Crystal	Symmetry	Method	E_mix (ref. In3AlP3Sb and In3AlAs3Sb, both Amm2) [meV per atom]
In3AlAsP2Sb	Ima2	PBE	2.677
In3AlAs2PSb	Amm2	r²SCAN	2.207